DFT results

| Compound | System | Theory | Remark | Core-level Co 2p3/2 binding energy (from the Fermi level, calibrated to one measured line) [eV] |
|---|---|---|---|---|
| clean Co(0001) surface | surface Co atom (bonded to 9 Co, and to Br of the adsorbate; level with the adsorbate-free surface's top heavy atom; one of 8 alike) beside reacted SiBr4 (split into BrSi (on Co) and 3 × Br (on Co)), adsorption density 1.19 nm⁻² | RPBE ΔSCF on r2SCAN+rVV10 geometries | its lab check passed, but had no case like this; its calibration, in a metal, may not carry over; other products may be lower; about the mean of a spin-split line | 778.10 |